Simulation summary

Formula  Space group  Case  Functional  Remark  Result
Ca2Tl3Al  Cm  -  BEEF-vdW  -  density of states within about 0.2 eV of the Fermi level 0.510 states/eV per atom
LaCuAl2Ga  I4mm  under biaxial strain of +1.5% in the (001) plane  HSE06 hybrid DFT  -  density of states within about 0.2 eV of the Fermi level 0.241 states/eV per atom; energy relative to the unstrained cell 4.360 meV/atom; mean in-plane stress, positive in tension 2.210 GPa
HfAlSi  Fdd2  -  SOGGA  -  density of states within about 0.2 eV of the Fermi level 0.721 states/eV per atom
AlB2-type VB2  -  -  r2SCAN meta-GGA  -  density of states within about 0.2 eV of the Fermi level 0.383 states/eV per atom; mean Fermi velocity 5.099 10⁵ m/s
ε-NiIn  -  -  HSE06 hybrid DFT  -  density of states within about 0.2 eV of the Fermi level 0.352 states/eV per atom
Mn2FeNi  Pmm2  external pressure of 6 GPa  AM05  -  density of states within about 0.2 eV of the Fermi level 1.134 states/eV per atom; mean Fermi velocity 2.224 10⁵ m/s
MnGaSi  I4/mmm  -  HSE12s  -  density of states within about 0.2 eV of the Fermi level 0.176 states/eV per atom
Ta2AlC MAX phase  P63/mmc  -2.4% biaxial strain in the (10-10) plane  r2SCAN meta-GGA  -  density of states within about 0.2 eV of the Fermi level 0.292 states/eV per atom; energy relative to the unstrained cell 21.15 meV/atom; mean in-plane stress, positive in tension -10.24 GPa
MoZnAl2  I-4m2  -  LAK  -  density of states within about 0.2 eV of the Fermi level 0.112 states/eV per atom
ScPtSn  F-43m  -  mBEEF  -  density of states within about 0.2 eV of the Fermi level 0.834 states/eV per atom; mean Fermi velocity 3.836 10⁵ m/s
TiAg5  P4/mmm  -  HISS  doubtful: a missing or small moment may come from starting with too little spin, or none  density of states within about 0.2 eV of the Fermi level 0.441 states/eV per atom
Nb4VN5  Amm2  -  WC  -  density of states within about 0.2 eV of the Fermi level 0.148 states/eV per atom